{"compound": "BiMn4O12Se3", "space_group": "P1, No. 1", "method": "r²SCAN", "volume per atom [Å³/atom]": 12.3}
{"compound": "LuOCl", "space_group": "R-3m, No. 166", "method": "r2SCAN+D4", "calculated band gap of the free-standing monolayer [eV]": 5.10}
{"compound": "Fe4NaS4", "space_group": "Cm, No. 8", "method": "HSE", "calculated direct band gap [eV]": 1.26}
{"compound": "Nb2RhCuO8", "space_group": "Imm2, No. 44", "method": "r2SCAN+rVV10", "crystal density [g/cc]": 6.07, "atomisation energy per atom [eV atom⁻¹]": 5.88, "Fermi-level density of states [per eV per atom]": 0.225}